First-principles data

At the r2SCAN level, orthorhombic GeScSi (space group Cmcm) shows a crystal density of 4.56 g/cm3, a formation energy ΔEcp relative to the most competing phases of 51 meV per atom, a cohesive energy of the solid of 4.74 eV/atom and a DOS at the Fermi level of 0.34 per eV per atom.
At the BEEF-vdW level, hexagonal AgBa₂F₂P (space group P6₃/mmc) shows a crystal density of 5.19 g/cm3.